Sc-doped rocksalt AlN with 33.3% of the cation sites substituted, fully relaxed Al32Sc16N48 supercell, one special quasi-random structure / HSE06 on r2SCAN+rVV10 geometries (remark: not checked against measurements) / valence-band-edge shift from the wurtzite phase, referenced to the anions: 1.13 eV / LUMO level relative to the wurtzite phase's LUMO, aligned at the anions: -0.94 eV
the gas-phase dissociation WMe → W + CH3 / B2GP-PLYP-D3(BJ)//ωB97X-D3(BJ) (remark: not checked against measurements; a ground state's spin is unsure) / BDE(0 K): 2.75 eV
aqueous [ZnF2(H2O)4] (oct, singlet) → [ZnF2(H2O)3] (TBP, singlet) conversion, balanced with H2O(l) / ωB97M-V/SMD//B3LYP-D4 with 12 explicit outer waters and a learned potential's vibrations (remark: not checked against measurements; unsure by about 10 kJ/mol) / standard Gibbs energy difference (products − reactants) at 25 °C: 5.0 kJ mol⁻¹
(101)-oriented α-cristobalite SiO2 with 4.9 single surface silanol groups per square nanometer, etch step (*O)2SiF2 + SF4(g) → (*O)SiF3 + *OSF3 (SF4 breaking the Si-O back bond; once the site has reacted with 1 HF), simulation cell of 1.63 nm² / RPBE//r2SCAN+rVV10 (remark: not checked against measurements) / E_ads of the reactant (negative if bound): 0.09 eV / relative energy of the product (separated reactants = 0): 1.45 eV / reaction energy E_rxn of product formation at the best site located, referenced to infinitely separated reactants: 0.96 eV
loss of PF3 from Ni(CO)2(PF3) to give Ni(CO)2 in the gas phase / r2SCAN-D4//ωB97X-D3(BJ) (remark: not checked against measurements) / BDE(0 K): 1.49 eV
amorphous indium gallium oxide with an atomic In:Ga ratio of 1:5, Ga atom (bonded to 4 O; 3.93 Å from the defect) at an O vacancy (charge +2; the missing O was bonded to 3 Ga; nearest metals Ga at 2.0 Å, Ga at 2.2 Å, Ga at 2.3 Å, Ga at 3.2 Å and Ga at 3.9 Å) / HSE06 on r2SCAN geometries (remark: such values missed their lab check; a learned potential made the glass; the sign means little, as η is near 1) / ⁷¹Ga quadrupole coupling constant (C_Q): 9.4 MHz
β-gallia (C2/m), Ga-site Fe (FeGa), most stable geometry for each charge state / DD-r2SCAN (remark: not checked against measurements) / (0/1-) level relative to the valence band maximum: 4.66 eV / pressure dependence of the (0/-1) level above EV, d(ET − EV)/dP: 20 meV/GPa / shift per unit pressure of the (0/-1) trap depth measured from the conduction band edge, EC − ET: 24 meV/GPa; vs experimental value: Ga2O3 (β, C2/m): defect level below the conduction band = 0.8 eV (single crystal, for Fe, acceptor, Fe on Ga site, E2 electron trap, approximate)
AlMe2Cl on the clean, unpassivated GaN(10-10) surface, coverage 1.01 per nm², reacted: split into AlCH3Cl (on Ga and N) and CH3 (on Ga), 1 Al-C bond opened / rev-vdW-DF2//r2SCAN+rVV10 (remark: not checked against measurements; counts from the monomer, though the vapour can be largely dimers; other products may be lower) / reactive adsorption energy from the gas (negative if exothermic): -3.28 eV
rhodium aluminide (Pm-3m), self-supporting film (orientation (110), thickness 1.47 nm), 7-layer slab at 300 K, current in the [1-10] direction / PBEsol on rescaled r2SCAN geometries (remark: not checked against measurements) / ballistic electrical conductance per unit transverse length: 6.71 G₀/nm / conductance per unit cross-section in the ballistic limit: 0.353 ×10¹⁵ S/m² / ballistic conductance per unit area normalised by its bulk value: 0.836 / ratio of electrical conductivity to that of the bulk for a common constant relaxation time: 0.783
wurtzite ZnO (P63mc), Ga on Zn's site next to a vacancy of Zn, charge 0, spin 1/2, about C1 symmetry, nucleus: Zn with 4 O at 1.97 to 1.98 Å, 3.55 Å from the atom with the most spin / PBEsol on HSE06 geometries (remark: the isotropic part lacks core polarization) / isotropic hyperfine coupling constant of ⁶⁷Zn: -3.01 MHz / ⁶⁷Zn anisotropic hyperfine constant b (A∥ = a + 2b): -0.47 MHz
amorphous SiCN:H with a hydrogen content of 39 at.% (simulation cell Si36N22C28H54), reaction Si-CH3 + CH3OH → Si-OCH3 + CH4 of one molecule with one Si-CH3 bond, at one 1.86 Å bond picked for a low product, with the attacked Si bonded to 1 H, 2 N and 1 C, and the leaving C to 3 H and 1 Si at angles of 105°, 107° and 120° to the bond, at the transition state / r2SCAN+rVV10 (remark: the glass is a bond-switching model) / atoms-in-molecules (AIM) charge on the Si undergoing attack: 2.96 e / Bader effective charge of the departing C atom: -0.58 e / Bader charge of the oxygen from the molecule: -1.29 e / net Bader charge on the transferring H: 0.38 e
Ni substituting for Al at the coincidence interface of NiAl(110) with bcc Ta(110), substituting on the most compressed Al site, one antisite atom per 0.70 nm², matched at 2:3 surface cells, rotated by 0°, Ta strained by 0.1% and 0.1% / r²SCAN (remark: not checked against measurements; an idealized interface, with no sites tried inside the Ta) / E_seg vs. substitutional solute in bulk NiAl (E_seg < 0: segregation favored): 0.06 eV
copper interstitial in amorphous Y2Si2O7, q = +1 e, averaged over the simulation cells / PBEsol on r2SCAN geometries (remark: not checked against measurements; a learned potential made the glass) / Em (10 Å, from lowest-energy site): 1.46 eV
adsorbed RhO(CH2CHCH2) on Rh(211) / rev-vdW-DF2 / d(Rh–C) in the adsorbate: 2.36 Å / d(Rh–O) in the adsorbate: 1.98 Å
process OsO2Cl(g) + e⁻ → OsOCl(g) + O⁺(g) + 2e⁻ / ωB97M-V//ωB97X-D3(BJ) (remark: not checked against measurements; includes a large, rough spin-orbit shift) / thermochemical threshold at 0 K: 19.53 eV
Si-H scission by HF (aq., Si(SiH3)(OH)2-H cluster for Si), 3 extra explicit H2O, [etchant] = 1 M, associative alternative to the lowest pathway found / PBE0-D3(BJ)/SMD//B3LYP-D4 (remark: this method missed its lab check) / Gibbs energy of activation at 25 °C taken as the largest increase from the reactants or any preceding minimum: 61.2 kJ mol⁻¹